Computed values

Crystal; System; Functional; Remark; Result
freestanding (001)-oriented HfO2 thin film 6 cation layers thick, cut from the ferroelectric orthorhombic Pca2_1 phase; polar axis [001], 1 NH3 added to each side of the 26 Å² surface cell, positive and negative refer to the as-cut polarization; LDA on r2SCAN+rVV10 geometries; "not checked against measurements; the film left that phase as it relaxed, and what it became depends on the search; sensitive to the arrangement of H"; vacuum level difference between the polar faces (positive minus negative) 0.00 eV
freestanding (101)-oriented Hf0.5Zr0.5O2 thin film 8 cation layers thick, cut from the ferroelectric orthorhombic Pca2_1 phase; P ∥ c, alt. Hf/Zr planes, O swapped for NH on both sides, 3 per side per 37 Å²; r2SCAN+rVV10; "not checked against measurements; it may have no barrier to the lower form; sensitive to the arrangement of H; only metastable"; "vacuum level difference between the polar faces (positive minus negative) -1.83 eV; change in ionization potential relative to the bare film (from the bulk VBM, averaged over both surfaces) -0.63 eV"
freestanding (111)-oriented ZrO2 thin film 5 cation layers thick, cut from the ferroelectric orthorhombic Pca2_1 phase; polar axis along c, 2 O per surface replaced by 2 F each, per 46 Å² cell; r2SCAN+rVV10; "not checked against measurements; it may have no barrier to the lower form; only metastable"; "vacuum level difference between the polar faces (positive minus negative) -1.30 eV; change in ionization potential relative to the bare film (from the bulk VBM, averaged over both surfaces) 1.46 eV"